DFT results

crystal & space group & case & measured & method & remark & result \\
\hline
diamond cubic silicon & Fd-3m & Be in an interstitial position (Be(i)), spin magnetic moments of 1 and 0 μB in charge states +1 and 0, respectively, metastable in charge state 0 & - & HISS & - & mass-weighted atomic displacement between the relaxed +1 and 0 charge states 0.77 amu^½ Å; maximum displacement of any atom between the q = +1 and q = 0 geometries 0.04 angstrom \\
reaction Rh(EtCp)* → Rh* + (EtCp)* on Rh(111) & - & - & - & optB88-vdW//rev-vdW-DF2 & the same calculation in rev-vdW-DF2 missed its lab check; DFT didn't follow the whole path & reaction barrier measured from the adsorbed reactant 1.00 eV \\
reaction Mo(CH2CHCH2)Cp(CO)2* + O* → Mo(CH2CHCH2)Cp(CO)* + CO2* on Mo(110) & - & - & - & RPBE//rev-vdW-DF2 & - & activation energy relative to the separately adsorbed reactants 1.85 eV \\
Al(EtCp)I2 adsorbed on Al/Ir-terminated IrAl(110) & - & - & - & optB88-vdW//rev-vdW-DF2 & the same calculation in rev-vdW-DF2 missed its lab check on binding energies & free energy of adsorption with harmonic vibrational contributions at 200 °C and 10 Pa -1.90 eV; free energy of adsorption with harmonic vibrational contributions at 300 °C and 10 Pa -1.58 eV; free energy of adsorption with harmonic vibrational contributions at 400 °C and 10 Pa -1.26 eV \\
a-HfO2 slab with 6.7 surface OH per nm² & - & H2O adsorbed on a full inhibitor layer of trichloro(propyl)silane (bound by Si(nPr)Cl3 + H* → SiC3H7Cl2* + HCl; 2.5 per nm²), 1.19 nm² surface unit cell & - & transition-state theory on rev-vdW-DF2//r2SCAN+rVV10 & r2SCAN+rVV10 missed its lab check on layers' densities and losses; one patch of a glass that a learned potential made & Arrhenius activation energy for molecular desorption (250 °C) 0.52 eV; decadic logarithm of the molecular desorption rate constant in s⁻¹ at 150 °C 9.7; decadic logarithm of the molecular desorption rate constant in s⁻¹ at 250 °C 10.9; decadic logarithm of the molecular desorption rate constant in s⁻¹ at 350 °C 11.7; decadic logarithm of the molecular desorption rate constant in s⁻¹ at 450 °C 12.2 \\
SiOₓ glass (x = 1.75, simulated as Si40O70) & - & reaction Si-Si + H2O → Si-OH + H-Si of one molecule with one Si-Si bond, at one 2.35 Å bond picked for a low product and as typical, with the attacked Si bonded to 3 O and 1 Si, and the leaving Si to 3 O and 1 Si at angles of 102°, 103° and 132° to the bond, with the molecule beside it, before it reacts & - & r2SCAN+rVV10 & the glass is a bond-switching model & Si–Si distance between the attacked center and the leaving atom 2.34 angstrom; Si–O distance (attacked atom to the molecule's O) 3.33 angstrom; distance between the attacking molecule's oxygen and the transferring hydrogen 0.97 angstrom; r(leaving Si···transferred H) 3.36 angstrom \\
RuAl & Pm-3m & step along [010] on the Al-ended (100) surface, unreconstructed, one layer high, from the vicinal (501) surface with terraces 14.9 Å wide, second lowest-energy edge termination in PBEsol at midway chemical potentials, whose least coordinated atom is Al with 8 neighbours, with 0.5 fewer Al atoms per period than the crystal and its terraces would have & - & r2SCAN+rVV10 on rescaled PBEsol geometries & such dipoles came out smaller than the few measured ones & step dipole moment per repeat unit (positive when it reduces the work function) -0.646 D \\
B2 AuZn & - & - & a = 3.152 Å (CsCl type (B2)) & PBEsol & the lattice has imaginary phonons at 295 K in one or more functionals & lattice parameter a 3.1285 angstrom \\
amorphous InGaZnO4 of low density (5.53 g/cm³) & - & Zn atom (bonded to 4 O at 1.86 to 2.04 Å), defect-free, quenched sample 8 & - & HSE06 on r2SCAN geometries & such values missed their lab check; a learned potential made the glass & ⁶⁷Zn quadrupolar coupling constant C_Q -28.7 MHz \\
NH2NH adsorbed on the Mo/N-terminated (001) surface of β-Mo2N & - & - & - & rev-vdW-DF2 & - & smallest bond length between N of the adsorbate and Mo of the surface 2.17 angstrom; intra-adsorbate N–H bond length 1.03 angstrom; intra-adsorbate N–N bond length 1.46 angstrom \\
amorphous Si30B8O72 (borosilicate glass, 4 B : 15 Si) & - & reaction B-O + NH3 → B-NH2 + H-O of one molecule with one B-O bond, reactant complex at one typical site, bond length 1.36 Å, attacked B bound to 3 O, leaving O bound to 1 B and 1 Si with a bond angle of 145° & - & r2SCAN+rVV10 & the glass is a bond-switching model; other bonds change too & r(B_attacked–O_leaving) 1.37 angstrom; B–N distance (attacked atom to the molecule's N) 3.98 angstrom; distance between the attacking molecule's nitrogen and the transferring hydrogen 1.02 angstrom; r(leaving O···transferred H) 3.78 angstrom \\
graphite(0001) & - & one impact of a neutral 30 eV Ar atom, incident along the normal, aimed at a point 0.1 Å from the middle of the widest gap between the top atoms, on a line that passes 1.32 Å from C at the top and 1.36 Å from C at the top, slab at 0 K & - & RPBE molecular dynamics & not checked against measurements; the slab relaxed to another structure in this functional; one trajectory, not a mean & maximum depth d_max of Ar below the topmost host atom (negative above it) -0.75 angstrom; greatest recoil energy of any of the slab's atoms 2.75 eV \\
polar orthorhombic (Pca21) ZrO2 with Dy on 6.25% of the cation sites and compensating vacancies on 1.56% of the O sites & - & stress-free, one quasi-random Zr30Dy2O63 cell, uniform polarization reversal with oxygen crossing the cation planes, through Pbcm & - & PBEsol & the same calculation in r2SCAN+rVV10 missed its lab check; real films switch at far lower fields & forward intrinsic coercive field (maximum-slope estimate from the switching path) 15.5 MV/cm; homogeneous-switching coercive field from the path's steepest slope, backward 14.6 MV/cm \\
the gas-phase protolysis Ni(CH2CHCH2)Cp + CH3OH → Ni(CH3O)Cp + CH3CHCH2 & - & - & - & ωB97M-V//ωB97X-D3(BJ) & this method missed its lab check on activation energies & ΔH‡ (298 K, triplet path, vs. separated reactants) 59.8 kJ/mol \\
further H atom added to Ru(0001) with an existing H coverage of 13.8 atoms nm⁻² & - & 1.02 nm² surface supercell & - & rev-vdW-DF2 & this method missed its lab check on clean surfaces & formation energy relative to H2(g) -0.50 eV; adsorption energy difference from the bare surface (positive if weaker) 0.12 eV \\
the gas-phase reaction AlH2Cl → AlH + HCl & - & - & - & rev-vdW-DF2//PBE0-D3(BJ) & the same calculation in ωB97M-V missed its lab check & molar reaction enthalpy at 298 K 264.1 kJ/mol \\